Calculated properties

Within r2SCAN+rVV10, IrOF4 [C2221] is found to have an energy gain of the FM state over the most stable alternative spin configuration of -150 meV per magnetic atom.

Within r2SCAN, Ba3Ir2O9 [R-3m] is found to have an energy gain of the FM state over the most stable alternative spin configuration of -139 meV per magnetic atom.

Within r2SCAN+rVV10, vanadium(III) oxybromide [R-3m] (remark: the magnetic order is undecided) is found to have an energy gain of the FM state over the most stable alternative spin configuration of 0.0 meV per magnetic atom.

Within r2SCAN, KCuZnF6 [R-3] is found to have an energy gain of the FM state over the most stable alternative spin configuration of -41.2 meV per magnetic atom.

Within r2SCAN+U+rVV10, Rb3Fe2Br2Cl7 [C2/m] is found to have an energy gain of the FM state over the most stable alternative spin configuration of -78.4 meV per magnetic atom.

RbMnCrSe2 [I-4m2] was studied in r2SCAN, where its energy gain of the FM state over the most stable alternative spin configuration equals -568 meV per magnetic atom.

Within PBE, Cs3MnFeS4 [P1] is found to have an energy gain of the FM state over the most stable alternative spin configuration of -557 meV per magnetic atom.

NiFeOF3 [C2/m] was studied in r2SCAN+rVV10, where its energy gain of the FM state over the most stable alternative spin configuration equals -105 meV per magnetic atom.

TlMnSe2 [P63/mmc] was studied in r2SCAN, where its energy gain of the FM state over the most stable alternative spin configuration equals 73 meV per magnetic atom.

Within r2SCAN+rVV10, CsRbPd2F6 [Fm-3m] is found to have an energy gain of the FM state over the most stable alternative spin configuration of -372 meV per magnetic atom.

Within r2SCAN+rVV10, Cs2NiI4 [I4/mmm] is found to have an energy gain of the FM state over the most stable alternative spin configuration of -209 meV per magnetic atom.

KLiMn2O4 [C2/m] was studied in r2SCAN+U+rVV10, where its energy gain of the FM state over the most stable alternative spin configuration equals -50.2 meV per magnetic atom.

Within r2SCAN, LiTi2V2O6 [C2/m] is found to have an energy gain of the FM state over the most stable alternative spin configuration of -224 meV per magnetic atom.

La2NiTcO6 [P21/c] was studied in r2SCAN+U, where its energy gain of the FM state over the most stable alternative spin configuration equals -105.4 meV per magnetic atom.

Within r2SCAN+U, K2NaNi3O6 [C2/m] is found to have an energy gain of the FM state over the most stable alternative spin configuration of -6 meV per magnetic atom.

Within r2SCAN+U, FeO [C2/c] is found to have an energy gain of the FM state over the most stable alternative spin configuration of -52 meV per magnetic atom.